DFT results

Task: estimate the r2SCAN+rVV10 result for the reaction O-InMe2* + O → O-InMe(CH2)* + OH (hydrogen abstraction by a radical; following O-H* + InMe3 → O-InMe2* + CH4; the grafted In is bonded to one O and one OH of the surface) on SiO₂(101) (α-cristobalite, 4.9 single silanols/nm²) (1.63 nm² cell).
Answer: ΔE_ZPE for the forward barrier from the adsorbed state -0.15 eV, ΔZPE‡ relative to the separated reactants -0.13 eV and ΔZPE (separated reactants → separated products) -0.14 eV

Task: estimate the r2SCAN+rVV10 result for the reaction AsH2* + H* → AsH* + H2(g) (elimination from an adsorbed fragment; the group's H leaves with the other site's H, and its As atom bonds to that site) at the two atoms of one dimer (Si-AsH2 and Si-H) on otherwise H-saturated Si(001)(2×1) (2.36 nm² cell) (remark: a structure isn't fully relaxed).
Answer: change in activation barrier due to zero-point energy -0.11 eV

Q: What does r2SCAN+rVV10 give for the reaction SiH2Cl2(g) → SiHCl2* + H* (dissociative adsorption) at the two atoms of one dimer (bare Ge and bare Ge) on clean Si0.5Ge0.5(001)-2×1, strained to the lattice of Si (−2.0%) (2.36 nm² cell) (remark: one random arrangement of the alloy)?
A: The zero-point correction to E_a from the adsorbed state is -0.05 eV, the zero-point correction to E_TS, with the separated reactants as the zero of energy is -0.04 eV, the ZPE(adsorbed state before reaction) − ZPE(separated reactants) is 0.01 eV and the zero-point correction to ΔE_rxn, from the separated reactants to the product is 0.00 eV.

Q: What does r2SCAN+rVV10 give for the reaction AsH3(g) + H* → AsH2* + H2(g) (exchange with a surface group; the two bonds swap partners) at a surface Ge atom on H-covered Ge(110) (1.36 nm² cell)?
A: The zero-point correction to E_a from the adsorbed state is -0.06 eV, the zero-point correction to E_TS, with the separated reactants as the zero of energy is -0.03 eV, the ZPE(adsorbed state before reaction) − ZPE(separated reactants) is 0.03 eV and the ΔZPE of reaction (separated reactants → separated products) is -0.09 eV.

Task: estimate the r2SCAN+rVV10 result for the etch step (*N)2(*NH)Si(OCH3) + HF(g) + H2O(g) → (*N)2(*NH)SiF + CH3OH(g) + H2O(g) (HF replacing OCH3, with H2O as the proton's relay) on (0001) surface of β-Si₃N₄ terminated by NH₂ (6.0 nm⁻²) and NH (6.0 nm⁻²) (1.50 nm² cell).
Answer: ZPE(TS) − ZPE(adsorbed reactant) 0.03 eV, ZPE correction to E_TS (referenced to the separated reactants) 0.23 eV, zero-point contribution to the pre-reaction co-adsorption energy of the two molecules 0.20 eV and ΔZPE of reaction (isolated reactants to isolated products) 0.05 eV

Task: estimate the r2SCAN+rVV10 result for the reaction H* + H* → H2(g) (recombinative desorption) at neighbouring atoms of two dimers in one row (Si-H and Si-H) on H-covered Si(001)-2×1, with one C atom as the first atom's partner in its dimer (2.36 nm² cell).
Answer: change in activation barrier due to zero-point energy -0.11 eV and zero-point energy correction to the reaction energy to the separated products -0.17 eV

Task: estimate the r2SCAN+rVV10 result for the etch step NF3(g) → F (on 2 Cu) + NF2 (on 3 Cu) (NF3 breaking its N-F bond) on bare Cu(100) (1.01 nm² cell).
Answer: zero-point vibrational energy correction to the barrier from the adsorbed state -0.05 eV, ZPE(TS) − ZPE(separated reactants) -0.04 eV, ZPE correction to E_ads before reaction 0.01 eV and change in zero-point energy from the separated reactants to the product -0.05 eV